DFT results

AlInN2(100) (Pmc21) [wurtzite (11-20)] with a MoP2(010) (Cmc21) overlayer by r2SCAN+rVV10 => shortest distance across 1.61 Å, interface dipole 1.09 eV
CdZnTe2(112) (P-4m2) [zincblende (110)] with a W(110) (Pm-3n) overlayer by r2SCAN+rVV10 => shortest distance across 2.65 Å, interface dipole 0.26 eV